MgCdZnTe3 [P6_3mc, hexagonal]
functional: DFT (PBEsol)
length of lattice vector a: 4.465 Å
lattice parameter c: 22.12 Å
mass per unit volume: 5.085 g/cm3
mean nearest-neighbour distance: 2.713 Å
minimum atomic pair distance r_min: 2.640 Å

PbSnSSe [R3m, rhombohedral], (11-20) slab, 8.4 Å thin film
functional: DFT (PBE)
EA: 3.49 eV